{"formula": "low-density non-crystalline InGaZnO4 (mass density 4.75 g/cm³)", "case": "O atom (bonded to 2 In and 1 Zn at 1.87 to 2.10 Å), melt-quench model no. 7, without defects", "xc": "r2SCAN", "remark": "such values missed their lab check; a learned potential made the glass", "nuclear quadrupole coupling constant C_Q of ¹⁷O [MHz]": 4.69, "EFG asymmetry parameter η": 0.83}